Simulation summary

r2SCAN predicts that Ag3Cu5 in P2/m, #10 (+1.5% biaxial strain in the (001) plane) has a calculated E_gap of 0.00 eV.
v2-sregTM predicts that MnFePtNi5 in Amm2, #38 has a calculated E_gap of 0.00 eV.
HSE06 gives SrCa2Cr3Ni3P6 in F222 a calculated E_gap of 0.00 eV.
PBEsol predicts that NpSb in P4/mmm has a calculated E_gap of 0.00 eV.
AM05 predicts that SnGe3C6 in R3m has a calculated E_gap of 0.00 eV.
BEEF-vdW gives V3WCN2 in Imm2, #44 a calculated E_gap of 0.00 eV.
r2SCANh predicts that Ca2GeO4 in I4/mmm (at 16 GPa) has a calculated E_gap of 5.92 eV.
BEEF-vdW predicts that Cs2Ca2PAs in I-4m2, #119 has a calculated E_gap of 1.71 eV.